First-principles data

Within PBEsol on HSE06 geometries, the O_i-As_Si associate in 4H-SiC (4H polytype, charge 0, spin 1/2, on the quasi-cubic site of Si, about C1 symmetry, nucleus: C with 4 Si at 1.89 Å, 3.51 Å from the atom with the most spin) (remark: this charge is never the stable one; probably depends on the cell's size) is found to have a carbon-13 contact hyperfine coupling of 34.2 MHz, an anisotropic ¹³C HFC A_aniso (A∥ = A_iso + 2A_aniso) of -0.04 MHz and a Voronoi atomic spin population ρ of 0.007 electrons.
Within DD-PBE0 on HSE06 geometries, the H_i-V_C associate in diamond (C) (charge -2, spin 1/2, about Cs symmetry, nucleus: C with 4 C at 1.53 to 1.55 Å, 2.43 Å from the atom with the most spin, mean of 4 alike) is found to have a carbon-13 contact hyperfine coupling of 20.1 MHz, an anisotropic ¹³C HFC A_aniso (A∥ = A_iso + 2A_aniso) of 2.62 MHz and a Voronoi atomic spin population ρ of 0.020 electrons.
Within DD-PBE0 on HSE06 geometries, a C_i center in baddeleyite-type HfO2 (charge +3, spin 1/2, about C1 symmetry, nucleus: C with 3 O at 1.35 to 1.39 Å and 3 Hf at 2.62 to 2.74 Å, part of the defect and with the most spin) (remark: this charge is never the stable one) is found to have a carbon-13 contact hyperfine coupling of 459 MHz, an anisotropic ¹³C HFC A_aniso (A∥ = A_iso + 2A_aniso) of 62.8 MHz and a Voronoi atomic spin population ρ of 0.596 electrons.
A C_O center in monoclinic ZrO2 (#14) (charge +2, spin 1, on the O site with 3 Zr at a mean 2.09 Å, about C1 symmetry, nucleus: C with 1 O at 1.32 Å and 3 Zr at 2.37 to 2.44 Å, part of the defect and with the most spin) was studied in DD-PBE0 on HSE06 geometries (remark: this charge is never the stable one; the ground state is unsure), where its carbon-13 contact hyperfine coupling equals 63.2 MHz, its anisotropic ¹³C HFC A_aniso (A∥ = A_iso + 2A_aniso) equals -30.7 MHz and its Voronoi atomic spin population ρ equals 1.193 electrons.
Within PBEsol on HSE06 geometries, C on O's site next to C on Si's site in α-quartz SiO2 (P3221) (charge -1, spin 1/2, about C1 symmetry, nucleus: C with 3 O at 1.39 to 1.42 Å and 1 C at 1.50 Å, part of the defect, 1.5 Å from the atom with the most spin) (remark: this charge is never the stable one) is found to have a carbon-13 contact hyperfine coupling of -27.3 MHz, an anisotropic ¹³C HFC A_aniso (A∥ = A_iso + 2A_aniso) of 1.59 MHz and a Voronoi atomic spin population ρ of 0.010 electrons.
The V_N-C_Si associate in β-Si3N4 (charge -2, spin 1/2, on the N site with 3 Si at a mean 1.74 Å, about C1 symmetry, nucleus: C with 2 N at 1.45 to 1.47 Å and 1 Si at 1.97 Å, part of the defect and with the most spin) was studied in PBEsol on HSE06 geometries, where its carbon-13 contact hyperfine coupling equals 158 MHz, its anisotropic ¹³C HFC A_aniso (A∥ = A_iso + 2A_aniso) equals 64.7 MHz and its Voronoi atomic spin population ρ equals 0.618 electrons.